Task: estimate the vdW-DF2 result for BaB2PbO6 in R-3.
Answer: electron effective mass m* 1.01 m_e

Task: estimate the r²SCAN result for tetragonal Al3N2As in I-4m2, no. 119 (ε_biax = +0.75% in the (001) plane) (remark: without LO-TO splitting).
Answer: highest phonon wavenumber at q = 0 (without LO–TO splitting) 637 cm-1

Q: What does SevenNet-0 (machine-learned potential) give for trigonal CoNi4Al5 in P3m1, no. 156 (under 2 GPa)?
A: The V/N is 12.9 Å3/atom.

Task: estimate the AM05 result for tetragonal La5As4Bi in I4/mmm, no. 139 (-3% [110] uniaxial strain).
Answer: near-Fermi-level density of states (DOS, window half-width ≈ 0.2 eV) 0.108 states/eV per atom

Q: What does SevenNet-0 (machine-learned potential) give for LaSn2TaO6 in R-3?
A: The E_form is -2.32 eV per atom.

Task: estimate the MS-B86bl result for orthorhombic Hg5SnSe4Te2 in Pmm2, no. 25 (remark: doubtful: it includes the strain energy of another functional's geometry).
Answer: E_form 0.07 eV per atom

Q: What does PBEsol give for rhombohedral Pb2SnMgTe4 in R-3m, no. 166?
A: The E_form is -0.45 eV per atom.

Task: estimate the r2SCAN+rVV10 result for hexagonal Y3PdNiCuSi3 in P-6, no. 174.
Answer: near-Fermi-level density of states (DOS, window half-width ≈ 0.2 eV) 0.282 states/eV per atom